DFT results

According to DFT-PBEsol, rock-salt LaSe (Fm-3m) has a density of states within about 0.2 eV of the Fermi level of 0.599 states/eV per atom, a mean Fermi velocity of 6.818 10⁵ m/s, a Drude plasma energy (mean over directions) of 5.494 eV and a resistivity times mean free path, ρλ (mean over directions) of 11.75 10⁻¹⁶ Ω m².
At the DFT-PBE level, hcp Re (at 4 GPa) shows a density of states within about 0.2 eV of the Fermi level of 0.861 states/eV per atom and a mean Fermi velocity of 5.436 10⁵ m/s.
At the DFT-PBE level, L1₁-ordered PtCu (+1% biaxial strain in the (0001) plane) (remark: doubtful) shows a density of states within about 0.2 eV of the Fermi level of 0.463 states/eV per atom and a mean in-plane stress, positive in tension of 3.297 GPa.
At the DFT (LDA) level, Pb2ZnSTe2 (P-3m1) shows a density of states within about 0.2 eV of the Fermi level of 0.038 states/eV per atom, a shear modulus (Hill average) of 21.05 GPa, a Young's modulus (Hill average) of 56.51 GPa, an elastic constant C11 of 85.07 GPa, an elastic constant C12 of 48.42 GPa and an elastic constant C13 of 46.28 GPa.
At the DFT-r2SCAN level, the zirconium molybdenum germanide ZrMoGe2 (R-3m) shows a density of states within about 0.2 eV of the Fermi level of 0.588 states/eV per atom and a mean Fermi velocity of 3.222 10⁵ m/s.
At the DFT-PBEsol level, WNb2 (P-3m1) (on the lattice of WMo2) shows a density of states within about 0.2 eV of the Fermi level of 0.737 states/eV per atom, a mean Fermi velocity of 5.923 10⁵ m/s, a Drude plasma energy (mean over directions) of 8.719 eV, a Drude plasma energy (in the basal plane) of 8.703 eV, a Drude plasma energy (along c) of 8.750 eV and a resistivity times mean free path, ρλ (mean over directions) of 5.530 10⁻¹⁶ Ω m².
According to DFT-PBEsol, NiAs-type ScTe has a density of states within about 0.2 eV of the Fermi level of 0.775 states/eV per atom, a mean Fermi velocity of 3.235 10⁵ m/s, a shear modulus (Hill average) of 36.99 GPa, a Young's modulus (Hill average) of 94.43 GPa, an elastic constant C11 of 98.57 GPa and an elastic constant C12 of 39.39 GPa.
At the rVV10 level, A15 Nb3Sn shows a density of states within about 0.2 eV of the Fermi level of 1.456 states/eV per atom.